Hf3GaN2 (P63/mmc), neutral C interstitial, 48-atom cell by LDA => density of states within about 0.4 eV of the Fermi energy 0.363 states/eV per atom